DFT results

rhombohedral TbHICl in #160 by r2SCAN+rVV10 => hole effective mass m_h* in the (001) plane 1.2 m0, hole effective mass along [001] 7.0 m0
monoclinic Y3Zn7Ga4 in #12 by DFT-r2SCAN => average net Bader charge per Y atom 1.62 e, average net Bader charge per Zn atom -0.32 e, average net Bader charge per Ga atom -0.66 e
tetragonal Mg3Zn2 in #136 by DFT-r2SCAN => 3d orbital population per Zn atom (occupied states) 10, Zn 3d-band center vs. E_F (occupied states) -7.74 eV
triclinic C8H9BrF3NO in #1 by r2SCAN+rVV10 => first-order pressure coefficient of the electronic gap -36.0 meV/GPa, calculated band gap volume deformation potential 0.46 eV, calculated dE_g^dir/d ln V 0.05 eV, inverse volume compressibility 12.8 GPa